r2SCAN meta-GGA run on Co3B2 in #59 finished: cell volume per atom = 8.3 Å3/atom
r2SCAN meta-GGA run on Mn3O2Te in #72 finished: total magnetic moment per atom = 0.00 μB per atom
r2SCAN meta-GGA run on Dy2PdGeO6 in #14 finished: cell volume per atom = 12.0 Å3/atom
the RPA on the spins' coupling (on r²SCAN+U's orbitals) run on FeCN3H6S2 in #12 finished: E_AFM − EFM (RPA) = -571 meV per magnetic atom
r²SCAN+U run on Fe2Ti2O7 in Cc finished: mass per unit volume = 4.68 g/cc, energy relative to competing phases = 64 meV per atom
r2SCAN meta-GGA run on BaIrO5 in #2 finished: E(trial's own order) − E(lowest order found, collinear or not) = 0.0 meV per magnetic atom, frozen-geometry noncollinear (NCL) energy gain = 0.0 meV per magnetic atom, noncollinear (NCL) energy gain ΔE vs. the lowest collinear (CL) state = 0.0 meV per magnetic atom, energy lowering from the most stable planar or collinear to a non-coplanar spin structure = 0.0 meV per magnetic atom, stabilization energy of the lowest collinear or noncollinear state relative to the ferromagnet = 30 meV per magnetic atom, magnetisation μ₀M with spins free to rotate = 0.00 T
r²SCAN+U run on BeMnO2 in P41212 finished: calculated bandgap = 2.75 eV
r2SCAN meta-GGA run on Fe2PdSn in #156 finished: cell volume per atom = 15.7 Å3/atom
r2SCAN meta-GGA run on Na6WO6 in #148, (10-11) facet finished: surface energy γ = 0.58 J/m²
G0W0 with the Bethe-Salpeter equation (from r²SCAN) run on C26H26O2N10S14 in #2 finished: energy of the lowest-lying direct excitonic state at the G₀W₀+BSE level = 2.55 eV, calculated electron–hole binding energy counted in the optical gap E_opt = 0.31 eV, binding energy Eb of the lowest singlet exciton (G₀W₀ bands) = 0.31 eV
r2SCAN meta-GGA run on Y2ZrBi2Se in #194 finished: calculated bandgap = 0.00 eV
GGA-PBEsol run on Fe4CoB3 in #140, (101) facet finished: E_vac − EF = 4.92 eV
r²SCAN+rVV10 run on Bi2SiSe5 in P-1 finished: mass per unit volume = 6.10 g/cc, energy relative to competing phases = 13 meV per atom, cohesive energy (E_coh) = 3.38 eV atom⁻¹
r2SCAN meta-GGA run on LuScFe8B2 in #191 finished: max. atomic moment = 2.76 μ_B, magnetization = 1.28 T, spin polarization ratio at the Fermi energy (absolute value) = 9 %, magnetic energy difference ΔE = E_other − EFM (lowest-energy other order) = 32 meV per magnetic atom
r2SCAN meta-GGA run on TiMn2Rh in #216 finished: formation energy per atom = -0.40 eV atom⁻¹
r2SCAN meta-GGA run on CrNb12O12 in #229 finished: max. atomic moment = 3.23 μ_B, magnetization = 0.12 T, spin polarization ratio at the Fermi energy (absolute value) = 26 %, magnetic energy difference ΔE = E_other − EFM (lowest-energy other order) = 13 meV per magnetic atom
r2SCAN meta-GGA run on Ga3O4 in #160 finished: formation energy per atom = -1.93 eV atom⁻¹
r2SCAN meta-GGA run on Ge2IrO6 in #14 finished: cell volume per atom = 9.8 Å3/atom
r²SCAN+U+rVV10 run on SO2 in Aea2 finished: formation energy per atom = -1.10 eV atom⁻¹
r2SCAN meta-GGA run on BaB3C2N in C2/c finished: formation energy per atom = -0.65 eV atom⁻¹
r2SCAN meta-GGA run on TiSi in #63 finished: mass per unit volume = 4.27 g/cc, energy relative to competing phases = -40 meV per atom, cohesive energy (E_coh) = 5.47 eV atom⁻¹, N(EF) = 0.31 per eV per atom [measured: TiSi (Pnma): density 4.32 g/cm³ (X-ray)]
r2SCAN meta-GGA run on GdGaO2 in #11 finished: cell volume per atom = 16.1 Å3/atom
r²SCAN+rVV10 run on LaGeO2(PO4) in #4 finished: total magnetic moment per atom = 0.00 μB per atom
revTPSS run on ScNiCuGa in F-43m finished: compression modulus = 137 GPa
r2SCAN meta-GGA run on Li7Ti2S6 in #148 (remark: the magnetic order is undecided) finished: total magnetic moment per atom = 0.20 μB per atom
HSE06 hybrid DFT run on CaSmNiFeO6 in #7 finished: formation energy per atom = -2.21 eV atom⁻¹
r2SCAN meta-GGA run on KCN in P1 finished: total magnetic moment per atom = 0.00 μB per atom
r2SCAN meta-GGA run on Ca5GeP2 in #11 finished: total magnetic moment per atom = 0.00 μB per atom
HSE06 hybrid DFT run on Ba2CuNbO6 in #225 finished: max. atomic moment = 1.10 μ_B, magnetization = 0.00 T, magnetic energy difference ΔE = E_other − EFM (lowest-energy other order) = -57 meV per magnetic atom
r2SCAN meta-GGA run on Na3Mg3Hf7TaN14 in #146 finished: formation energy per atom = -1.54 eV atom⁻¹
r2SCAN meta-GGA run on ZrTiMn4 in #160 finished: modulus of rigidity = 83 GPa, Young modulus = 180 GPa
r2SCAN meta-GGA run on GaAlB2O6 in C2/c finished: cell volume per atom = 7.8 Å3/atom